PBEsol ΔSCF on r2SCAN+rVV10 geometries gives a Br atom (bonded to Ti, and to Ir of the surface; one of 3 alike) of intact adsorbed TiBr4 on bare Ir(111) (coverage 0.98 per nm²) (remark: not checked against measurements) a Br 3d5/2 binding energy shift relative to Br bonded to Ti in gas-phase TiBr4 (work function of the adsorbate-free surface added) of -1.73 eV.